Task: estimate the SOGGA result for a neutral chromium-on-magnesium antisite in Mg2Cr3GaS8 [R-3m] (28 atoms per supercell) (remark: not the ground state).
Answer: total magnetization of the cell 21.97 μ_B and largest single-site spin moment (m_max) 3.403 μ_B

Q: What does r2SCAN give for sulfur-site phosphorus in MgAg2GeS4 [I-4] (1-in-16 replacement)?
A: The total magnetization of the cell is 1 μ_B and the largest single-site spin moment (m_max) is 0.294 μ_B.

Task: estimate the PBEsol result for Pd substituting for Ag in AuAgF6 [P312] (1 in 6) (remark: doubtful: the moment doesn't fit the electron count, so bands are partly filled on this k-mesh).
Answer: total magnetization of the cell 0.789 μ_B and largest single-site spin moment (m_max) 0.175 μ_B

Q: What does PBEsol give for a neutral vacancy on the gallium sublattice (site 2 of 3) in In4Ga3AlP8 [Pm] (32 atoms per supercell) (remark: doubtful)?
A: The total magnetization of the cell is 0.423 μ_B and the largest single-site spin moment (m_max) is 0.064 μ_B.